Computed values

Within DFT (PBEsol), N2 Si1 Zn1 in R3̄m, rhombohedral (uniaxial [11̄00] strain of -1.5%) is found to have a lattice constant c of 14.91 Å, a density of 5.965 g/cm³, a mean distance to the nearest neighbour of 1.959 Å, a shortest distance from Si to its first shell of neighbours of 1.891 Å, a longest distance from Si to its first shell of neighbours of 1.917 Å and a mean transverse strain of 0.309 %.

Sr2NH in R-3m (+1.2% uniaxial strain along [11-20]) was studied in DFT (PBEsol), where its lattice constant c equals 18.67 Å, its density equals 4.094 g/cm³, its mean distance to the nearest neighbour equals 2.616 Å, its shortest distance from N to its first shell of neighbours equals 2.557 Å, its longest distance from N to its first shell of neighbours equals 2.575 Å and its mean transverse strain equals -0.269 %.